r2SCAN meta-GGA predicts that ordered Y2Si0.5Ge1.5O7 [Pm] has an energy of formation of -2.99 eV/atom.
DFT (PBEsol) predicts that Li2MgCdSb2 [P-4m2] has a highest zone-centre vibration of the computed cell of 320.7 cm⁻¹.
r2SCAN meta-GGA gives BaF5Y [P4/mmm] (remark: without LO-TO splitting) a top optical phonon of 437 cm-1.
HSE06 hybrid DFT predicts that Fe2Co2Al [R-3m] has a volume of 12.2 Å³/atom.
HSE06 hybrid DFT predicts that AuPt2 [C2/m] (with the lattice vectors of AuCu2) has a theoretical band gap of 0.00 eV.
DFT-LDA gives Ca2RuH6 [Fm-3m] (remark: doubtful) a hole mass (harmonic mean over directions) of 8.824 m_e.
BEEF-vdW gives Ag4AuSn [C2] (-3.6% [001] uniaxial strain) a volume of 19.4 Å³/atom.
optB88-vdW gives CdNSSe2 [P-1] (remark: doubtful: it includes the strain energy of another functional's geometry) an energy of mixing from CdNSe3 and CdNS3 in the R-3 structure of -6.225 meV/atom.